Calculated properties

We ran r2SCAN+rVV10 on C$_{12}$H$_{14}$O$_{7}$ (space group P2$_{1}$) and found that its distance to the next valence band is 0.00 eV.
We ran r2SCAN+rVV10 on C$_{15}$H$_{18}$O$_{2}$S (space group P2$_{1}$) and found that its distance to the next valence band is 0.09 eV.
We ran r2SCAN meta-GGA on Sr2ZrTiO6 (space group P4mm) and found that its distance to the next valence band is 0.01 eV.
We ran r2SCAN meta-GGA on Ti$_{2}$OsPtSb$_{2}$ (space group I-42d) and found that its distance to the next valence band is 0.00 eV.
When AcSc(PO4)2 (space group P-3m1) is calculated with r2SCAN meta-GGA, the distance to the next valence band is 0.13 eV.
We ran r2SCAN+rVV10 on C$_{8}$H$_{9}$IO$_{2}$ (space group Cmc2$_{1}$) and found that its distance to the next valence band is 0.12 eV.
We ran r2SCAN meta-GGA on CsSc5S8 (space group C2/m) and found that its distance to the next valence band is 0.00 eV.
When P$_{2}$Se$_{7}$ (space group P-1) is calculated with r2SCAN+rVV10, the distance to the next valence band is 0.10 eV.
When Na2SiH6 (space group Fm-3m) is calculated with r2SCAN meta-GGA, the distance to the next valence band is 2.03 eV.
We ran r2SCAN+rVV10 on NbS$_{4}$ (space group C2/c) and found that its distance to the next valence band is 0.77 eV.
When NaAgZnCl$_{4}$ (space group Imma) is calculated with r2SCAN meta-GGA, the distance to the next valence band is 0.00 eV.
We ran r2SCAN meta-GGA on CaAsO$_{2}$Br (space group P2$_{1}$/m) and found that its distance to the next valence band is 0.77 eV.
When Ca$_{2}$TmTaO$_{6}$ (space group P2$_{1}$/c) is calculated with r2SCAN meta-GGA, the distance to the next valence band is 0.00 eV.
When C10H22N4O8 (space group P1) is calculated with r2SCAN+rVV10, the distance to the next valence band is 0.15 eV.
When RbLiAgBr$_{3}$ (space group P2$_{1}$/m) is calculated with r2SCAN+rVV10, the distance to the next valence band is 0.01 eV.
When NdTa$_{7}$O$_{19}$ (space group P-6c2) is calculated with r2SCAN meta-GGA, the distance to the next valence band is 0.00 eV.
When C10H9NO5S (space group P-1) is calculated with r2SCAN+rVV10, the distance to the next valence band is 0.00 eV.
When RbNd2CuSeS3 (space group Cmcm) is calculated with r2SCAN+rVV10, the distance to the next valence band is 0.12 eV.
When BaPdSeO$_{6}$ (space group P312) is calculated with r2SCAN meta-GGA, the distance to the next valence band is 0.25 eV.
We ran r2SCAN+rVV10 on Na3NdPm2Te6 (space group C2/m) and found that its distance to the next valence band is 0.00 eV.
We ran r2SCAN+rVV10 on Tl3PrNd2Se6 (space group C2/m) and found that its distance to the next valence band is 1.03 eV.
When C$_{14}$H$_{14}$N$_{4}$ (space group P-1) is calculated with r2SCAN+rVV10, the distance to the next valence band is 0.00 eV.
When AgTiF$_{5}$ (space group C2/c) is calculated with r2SCAN meta-GGA, the distance to the next valence band is 0.00 eV.
When Ba4As2IBr (space group P2/m) is calculated with r2SCAN+rVV10, the distance to the next valence band is 0.01 eV.
We ran r2SCAN meta-GGA on CaMg3Si4O12 (space group C2) and found that its distance to the next valence band is 0.04 eV.
When NaLiLa$_{2}$Ti$_{4}$O$_{12}$ (space group P1) is calculated with r2SCAN meta-GGA, the distance to the next valence band is 0.23 eV.
We ran r2SCAN meta-GGA on SrBiNbO$_{6}$ (space group P-31c) and found that its distance to the next valence band is 0.00 eV.
When Rb$_{2}$AgInAs$_{2}$ (space group Ibam) is calculated with r2SCAN+rVV10, the distance to the next valence band is 0.00 eV.
We ran r2SCAN+rVV10 on NaBa$_{3}$NbS$_{6}$ (space group R-3c) and found that its distance to the next valence band is 0.00 eV.
We ran r2SCAN+rVV10 on BaYAgTeSe$_{2}$ (space group Cmcm) and found that its distance to the next valence band is 0.08 eV.
We ran r2SCAN meta-GGA on alpha-Rb$_{2}$C$_{2}$O$_{4}$ and found that its distance to the next valence band is 0.00 eV.
We ran r2SCAN meta-GGA on La2Sb2O7 (space group P1) and found that its distance to the next valence band is 0.87 eV.